We ran PBEsol on Ag2SnSTe2 in P3m1, No. 156 and found that its density of states N(E) averaged over approximately E_F ± 0.2 eV is 0.605 states/eV per atom, its shear modulus (VRH average) is 20.17 GPa, its Young's modulus (Voigt–Reuss–Hill average) is 55.25 GPa, its C11 is 94.80 GPa, its C12 is 56.49 GPa and its C13 is 60.97 GPa.
We ran LDA on Ba2CoGa in R3m and found that its density of states N(E) averaged over approximately E_F ± 0.2 eV is 1.101 states/eV per atom.
When Hf6NiGa2 in P-62m, No. 189 is calculated with WC, the density of states N(E) averaged over approximately E_F ± 0.2 eV is 1.062 states/eV per atom.
When MgZrAuAg in F-43m, No. 216 is calculated with LDA, the density of states N(E) averaged over approximately E_F ± 0.2 eV is 0.427 states/eV per atom and the Fermi velocity averaged over the Fermi surface is 5.073 10⁵ m/s.
We ran r2SCAN+D4 on Al4NAs3 in Amm2, No. 38 (remark: doubtful: the average over energy may be far from the value at the Fermi level itself, and can even change the other way) and found that its density of states N(E) averaged over approximately E_F ± 0.2 eV is 0.076 states/eV per atom.
When Re2S3Te in Pm, No. 6 is calculated with r2SCAN+D3(BJ), the density of states N(E) averaged over approximately E_F ± 0.2 eV is 0.295 states/eV per atom.
We ran HSE06 on Pb2Ge3C in Cm, No. 8 (constrained to the Sn2Ge3C lattice) and found that its density of states N(E) averaged over approximately E_F ± 0.2 eV is 0.053 states/eV per atom.
When CuZnAs in P63mc (+2.4% biaxial strain in the (11-20) plane, other dimensions held) is calculated with LDA, the density of states N(E) averaged over approximately E_F ± 0.2 eV is 0.125 states/eV per atom, the strain energy is 10.64 meV atom⁻¹ and the average in-plane stress (tensile positive) is 3.870 GPa.
When CuAl5 in P-62m, No. 189 is calculated with PBEsol, the density of states N(E) averaged over approximately E_F ± 0.2 eV is 0.406 states/eV per atom, the unscreened plasma energy averaged over polarisation directions is 10.06 eV, the ab-plane unscreened plasma frequency is 9.453 eV, the unscreened plasma frequency along c is 11.17 eV, the orientationally averaged ρλ figure of merit is 6.329 10⁻¹⁶ Ω m² and the ρ_0λ within the basal plane is 6.988 10⁻¹⁶ Ω m².
When CaMgPd6 in P4/mmm, No. 123 is calculated with SCAN, the density of states N(E) averaged over approximately E_F ± 0.2 eV is 0.846 states/eV per atom.
When CsCdBi in P4/nmm, No. 129 is calculated with r2SCAN, the density of states N(E) averaged over approximately E_F ± 0.2 eV is 0.107 states/eV per atom.
When Mo3N in P6322, No. 182 is calculated with r2SCAN+SOC, the density of states N(E) averaged over approximately E_F ± 0.2 eV is 0.648 states/eV per atom.